DFT results

With r2SCAN, we obtain for the Y-Mg-Zn compound YMg3Zn8 in P3m1, #156 a formation energy from the elements of -0.23 eV/atom.